Calculated properties

formula & space group & method & remark & magnetic moment [μB/atom] \\
\hline
NaMn2F5 & P-1 & r2SCAN & - & 0.62 \\
TlSnF$_3$ & R$\bar{3}$, rhombohedral & r2SCAN+rVV10 & - & 0.00 \\
Cs$_2$LiScBr$_6$ & Fm$\bar{3}$m, cubic & r2SCAN+rVV10 & - & 0.00 \\
LaZn$_3$As$_3$ & P6$_3$/mmc, hexagonal & PBE & - & 0.00 \\
CeNi$_2$As$_2$ & P4/nmm, tetragonal & r2SCAN & - & 0.00 \\
BeMnSiO$_4$ & Cc, monoclinic & r2SCAN+U & - & 0.00 \\
Mo(OH)$_3$ & P$\bar{1}$, triclinic & PBE & - & 0.00 \\
FeTiCl$_5$ & C2/m, monoclinic & r2SCAN+U+rVV10 & - & 0.00 \\
BaY$_2$BeO$_5$ & I4/mcm, tetragonal & r2SCAN & - & 0.00 \\
KRh$_4$Zn$_2$P$_2$ & P4/mmm, tetragonal & r2SCAN & - & 0.00 \\
elpasolite Rb$_2$NaInF$_6$ & - & PBE0 & - & 0.00 \\
Hg$_3$Re$_2$O$_8$S$_2$ & Cmce, orthorhombic & HSE06 & - & 0.00 \\
Mg$_6$Zr$_4$As$_3$Se$_7$ & P$\bar{3}$m1, trigonal & r2SCAN+rVV10 & - & 0.00 \\
KSiN$_2$H & Cmce, orthorhombic & r2SCAN+rVV10 & - & 0.00 \\
Fe$_2$ZnP$_2$ & P$\bar{4}$m2, tetragonal & r2SCAN+rVV10 & - & 0.00 \\
Fe6Co9Cu & P4/mmm & r2SCAN & - & 2.10 \\
LaRu$_4$Bi$_{12}$ & Im$\bar{3}$, cubic & r2SCAN & - & 0.00 \\
TlMoCl$_4$ & C2/m, monoclinic & r2SCAN+rVV10 & - & 0.00 \\
NaYSnS4 & P4122 & r2SCAN & - & 0.00 \\
chromium dichloride & P2$_1$/m, monoclinic & r2SCAN+U+rVV10 & - & 0.00 \\
AlVF$_6$ & R$\bar{3}$, rhombohedral & r2SCAN+U & the magnetic order is undecided & 0.25 \\
Ac$_2$MnSiO$_6$ & Fm$\bar{3}$m, cubic & r2SCAN & - & 0.00 \\
Cs$_3$MoO$_3$ & R$\bar{3}$, rhombohedral & r2SCAN & - & 0.00 \\
Rb$_2$Ni$_3$S$_4$ & Fmmm, orthorhombic & r2SCAN+rVV10 & - & 0.00 \\